Simulation summary

Crystal & Space group & Case & Method & Result \\
\hline
orthorhombic ordered YGa2Sc0.5Al0.5N4 & Amm2 & -3% strain applied along the [001] axis & DD-r²SCANH & calculated smallest direct gap 3.147 eV; median energy of the optical transitions 7.661 eV \\
monoclinic Tl2PbBr4 & C2/m & - & r2SCAN & mean electron mass 0.30 electron masses \\